{"formula": "Al2O3 glass", "case": "reaction Al-O + H2S → Al-SH + H-O of one molecule with one Al-O bond, at one 1.82 Å bond picked as typical, with the attacked Al bonded to 5 O, and the leaving O to 3 Al at angles of 118° and 132° to the bond, in the product", "xc": "r2SCAN+rVV10", "remark": "a learned potential made the glass; other bonds change too; the attacked bond doesn't fully break", "Al–O distance (attacked atom to leaving atom) [angstrom]": 2.01, "internuclear distance r between the attacked aluminum and the sulfur of the attacking molecule [angstrom]": 2.37, "S–H distance (S from the molecule, H the transferred atom) [angstrom]": 2.53, "distance d(O–H) between the leaving and transferred atoms [angstrom]": 0.99}
{"formula": "BAs", "sg": "F-43m, cubic", "case": "undissociated screw dislocation, Burgers vector 1/2⟨110⟩, line along ⟨110⟩, lowest core structure found, dipole array with cores 17 Å apart", "xc": "dielectric-dependent r2SCAN hybrid on r2SCAN geometries", "remark": "the same calculation in HSE06 missed its lab check", "energy of the highest occupied state above the bulk valence band maximum, for a bulk band gap of 1.9 eV [eV]": 0.11, "lowest unoccupied level relative to the bulk VBM (bulk band gap 1.9 eV) [eV]": 1.39}
{"formula": "Cl-terminated Si(001)-(2×1) under −3.0% biaxial strain", "case": "reaction GeH4(g) + Cl* → H* + GeH3Cl(g) (exchange with a surface group; the two bonds swap partners) at a surface Si atom, 2.22 nm² cell", "xc": "transition-state theory on r2SCAN+rVV10", "remark": "not checked against measurements", "common logarithm of the barrier-crossing frequency per free site, in s⁻¹, from the gas at 1 Torr and 400 °C": -9.7, "common logarithm of the barrier-crossing frequency per free site, in s⁻¹, from the gas at 1 Torr and 600 °C": -6.7, "common logarithm of the barrier-crossing frequency per free site, in s⁻¹, from the gas at 1 Torr and 800 °C": -4.8, "common logarithm of the barrier-crossing frequency per free site, in s⁻¹, from the gas at 1 Torr and 1000 °C": -3.5}
{"formula": "pristine W(110)", "case": "reaction Mo(PhEt)2 → C16H19Mo* + H* (by C-H scission; Mo(PhEt)2 = bis(ethylbenzene)molybdenum) at a full inhibitor layer of aniline (bound by aniline → C6H6N* + ½ H2; 2.0 per nm²), 1.48 nm² cell", "xc": "r2SCAN+rVV10", "C–H distance between the reacting atoms in the transition state [angstrom]": 1.44, "H–W distance between the reacting atoms in the transition state [angstrom]": 1.87, "C–W distance between the reacting atoms in the transition state [angstrom]": 2.32}
{"formula": "bare TiN(100) slab", "case": "MoCl5 adsorbed on a full inhibitor layer of 1,2,4-triazole (bound by triazole → C2H2N3* + ½ H2; 5.6 per nm²), 1.78 nm² cell, gas at 10 Pa", "xc": "transition-state theory on r2SCAN+rVV10", "remark": "not checked against measurements; with estimated vibrations", "log10 of the fractional coverage of physisorbed or chemisorbed intact molecules in equilibrium with the gas at 400 °C, not counting reactions": -6.0}
{"formula": "4H-SiC", "case": "chlorine-vacancy pair (Cl_{C}–V_{Si}), 4H polytype, charge -1, on the Si site with 4 C at 1.88 to 1.89 Å and the C site with 4 Si at 1.88 to 1.90 Å, atom: C with 3 Si at 1.78 to 1.79 Å, 2.1 Å from the defect", "xc": "r2SCAN meta-GGA", "net Bader charge on C in the ground state [e]": -2.62, "Bader charge difference Δq of C (defective minus pristine crystal) [e]": 0.11}
{"formula": "free pair of neutral fluorine and strontium atoms", "case": "lowest electronic state found, classical scattering by the repulsive part of the potential, by centre-of-mass energy", "xc": "scalar-relativistic r2SCAN", "remark": "not checked against measurements", "transport cross-section σtr at E = 100 eV [Å²]": 2.77, "transport cross-section σtr at E = 300 eV [Å²]": 1.68, "transport cross-section σtr at E = 1000 eV [Å²]": 0.826, "transport cross-section σtr at E = 3000 eV [Å²]": 0.369}
{"formula": "free-standing HfO2 slab (parent phase: polar orthorhombic Pca21, orientation: (111), cation layers: 2)", "case": "polar axis c, bare", "xc": "HSE06 on r2SCAN+rVV10 geometries", "remark": "not checked against measurements; includes the effect of the field from its faces' net charge", "surface excess energy per unit area relative to the parent crystal, averaged over both sides [J m⁻²]": 1.225, "ΔE vs. bulk monoclinic (P21/c) [meV per cation]": 930.8}